DFT results

Formula	System	Functional	Remark	Result
a C dangling bond (backed by three Si, a C adatom over a second-layer C) with added NH2 near the interface of SiO2 on the polar faces of 4H-SiC	0.4 Å into the amorphous SiO2 from interface 1, the Si face, (0001), of 4H-SiC against SiO2	r2SCAN	one site in one model; the site was built around H, so may be tight; a lower structure may be missing; its depth differs with its charge; not checked against measurements	BE relative to a free NH2 radical (positive = bound), charge state 0 initial and final 3.59 eV; binding energy (positive if bound) relative to a free NH2 radical (Fermi level at the CBM of 4H-SiC) 3.59 eV
Ga dangling bond (backed by three N) with added NH2 near the interface of Al2SiO5 on GaN(0001)	0.8 Å from the Al2SiO5/Ga-face GaN(0001) interface (interface 1), on the GaN side	HISS	one site in one model; the site was built around H, so may be tight; a lower structure may be missing; its depth differs with its charge; not checked against measurements	BE relative to a free NH2 radical (positive = bound), charge state +1 initial and final 0.24 eV
a Ge dangling bond (backed by three Ge) with added NH2 near the interface of GeO2 on Ge(001)	0.8 Å into the Ge from interface 1	r2SCAN	one site in one model; the site was built around H, so may be tight; a lower structure may be missing; not checked against measurements	BE relative to a free NH2 radical (positive = bound), charge state 0 initial and final 2.69 eV; energy released on binding a free NH2 radical, EF at the VBM of Ge 2.55 eV; ΔEb (positive if bound) vs. free •NH2, EF = (E_VBM + E_CBM)/2 of Ge 2.42 eV; binding energy relative to an isolated NH2 radical (positive if bound), EF at the Ge conduction-band minimum 2.29 eV